DFT results

amorphous indium gallium zinc oxide with an atomic ratio of In:Ga:Zn = 4:1:1, In atom (bonded to 6 O at 2.09 to 2.30 Å), quenched structure 5, no defects
functional: HSE06 on r2SCAN geometries
remark: such values missed their lab check, which had only other elements; a learned potential made the glass; the sign means little, as η is near 1
quadrupole coupling constant C_Q of ¹¹⁵In: 172 MHz

amorphous In-Ga-O with In:Ga = 2:1, Ga atom (neighbours O at 1.82, 1.87, 1.94 and 1.99 Å; nearest metal Ga at 2.91 Å; 2.08 Å from the defect) at an O vacancy with one H 2.7 Å away (charge 0; as H on metal; the missing O was bonded to 2 In and 2 Ga; the metals nearest to the vacant site are In at 1.9 Å, Ga at 2.1 Å, In at 2.2 Å, Ga at 2.5 Å and Ga at 3.6 Å)
functional: r²SCAN
remark: not checked against measurements; a learned potential made the glass; this method's Ga and In couplings were 30 to 70% too small in two measured radicals; the isotropic part lacks core polarization; this form is never the stable one in HSE06
A_iso(⁶⁹Ga): 599 MHz
⁶⁹Ga hyperfine tensor eigenvalue closest to zero: 567 MHz
⁶⁹Ga hyperfine principal value (intermediate in magnitude): 568 MHz
principal value of A(⁶⁹Ga) with the largest magnitude: 662 MHz

Nb on W's site beside F on Se's site in free-standing monolayer 2H-WSe2
functional: HSE06
remark: a lower bound, as the guest's own compounds aren't counted; not checked against measurements
formation energy E_f (q = 0, W-rich, μ_Nb from bcc Nb, μ_F from F2 gas): -3.69 eV
formation energy E_f (q = 0, Se-rich, μ_Nb from bcc Nb, μ_F from F2 gas): -4.66 eV

zinc(II) oxide, interstitial N, charge 0, spin 1/2, about Cs symmetry, nucleus: O with 4 Zn at 1.95 to 1.98 Å, 2.99 Å from the atom with the most spin, mean of 2 alike
functional: r2SCAN on HSE06 geometries
¹⁷O quadrupolar coupling constant C_Q: 1.15 MHz
net unpaired spin inside the atomic Voronoi polyhedron: 0.008 electrons